Calculated properties

aqueous H3PO4 + SiF3-NHSiH3 (nitride cluster model), fourth transition state of Si-N bond cleavage, 4 further explicit waters, etchant at 1 mol/L, associative path; at this point: H transfer
functional: B3LYP-D4/C-PCM
d(Si–N) for the bond to the leaving group: 1.955 Å
imaginary frequency magnitude: 734 cm-1

the first intermediate in the aqueous cleavage of the Si-N bond of SiH(OH)2-NHSiH3 (a cluster model of silicon nitride) by water (helped by NH3), 3 further explicit waters, etchant at 1 mol/L, associative path; at this point: adduct
functional: B3LYP-D4/C-PCM
d(Si–N) for the bond to the leaving group: 1.764 Å

the second transition state in the aqueous cleavage of the Si-N bond of Si(CH3)(NH2)2-NHSiH3 (a cluster model of SiCN) by H2PO4⁻, 3 further explicit waters, etchant at 1 mol/L, associative path; at this point: H transfer
functional: B3LYP-D4/C-PCM
d(Si–N) for the bond to the leaving group: 1.910 Å
imaginary frequency magnitude: 706 cm-1

first transition state in the aqueous cleavage of the Si-N bond of Si(SiH3)2(NH2)-NHSiH3 (a cluster model of silicon-rich nitride) by HF2⁻, 3 further explicit waters, etchant at 1 mol/L, associative path; at this point: Si-F forms
functional: B3LYP-D4/C-PCM
d(Si–N) for the bond to the leaving group: 1.718 Å
imaginary frequency magnitude: 84 cm-1
interatomic distance r(Si-F) for the developing bond: 2.262 Å
attack angle relative to the bond to the leaving group: 79 degrees